We ran r2SCAN+rVV10 on a neutral B interstitial defect in fcc nickel hydride (H-rich environment, 32 atoms per supercell) (remark: doubtful: it includes the strain energy of another functional's geometry) and found that its defect formation energy is 1.07 eV. When a neutral O vacancy in GeSiN2O (Cm) (under -1.5% of biaxial strain in the (001) plane (on the ordered crystal's own axes), 35-atom cell, from the pure elements) is calculated with PBE, the defect formation energy is 3.87 eV.